First-principles data

Within MS0, Ti substituting for Zr (site 1 of 3) in HfZr3Sn2N2 in P3m1 (1 in 12) (remark: doubtful) is found to have a density of states within about 0.4 eV of the Fermi level of 0.469 states/eV per atom.
Within SevenNet-0 (machine-learned potential), the (11-20) surface of YScAu2Ga2 in P-3m1 (4.4 Å film) is found to have a surface energy of 1.06 J/m².
Within PBEsol+DMFT, the (110) facet of cubic MgPtNiAl in F-43m (4.3 Å thick) is found to have a computed band gap of 0.00 eV.
Within HSE06, the (100) facet of tetragonal Y2ScIn2 in P4/mbm (3.9 Å thick) is found to have a computed band gap of 0.00 eV.